DFT results

Task: estimate the optB88-vdW result for LiNaClBr in Pmm2 (remark: doubtful: it includes the strain energy of another functional's geometry).
Answer: ΔH_mix relative to Li2ClBr (P-4m2) and Na2ClBr (P-4m2) 10.12 meV per atom

Q: What does r²SCAN+rVV10 give for Na5LiCl3Br3 in P1?
A: The ΔH_mix relative to Li2ClBr (P-4m2) and Na2ClBr (P-4m2) is 2.756 meV per atom.

Q: What does WC give for Li5NaCl3Br3 in P1 (remark: doubtful: it includes the strain energy of another functional's geometry)?
A: The ΔH_mix relative to Li2ClBr (P-4m2) and Na2ClBr (P-4m2) is 4.418 meV per atom.